Calculated properties

rev-vdW-DF2 predicts that Ta(CH3OH)(CH3O)3N_ad on N-term. ε-TaN(10-11) has a sum of net atomic Bader charges over the adsorbate of -0.88 e, a work function change upon adsorption at one adsorbate per 1.96 nm² of -0.64 eV and a highest adsorbate normal-mode frequency (harmonic approximation) of 3072 cm⁻¹.
rev-vdW-DF2 predicts that CH3C(CH)OH adsorbed on the Ru(10-11) surface has a sum of net atomic Bader charges over the adsorbate of -0.48 e, a work function change upon adsorption at one adsorbate per 0.93 nm² of -0.67 eV and a highest adsorbate normal-mode frequency (harmonic approximation) of 3345 cm⁻¹.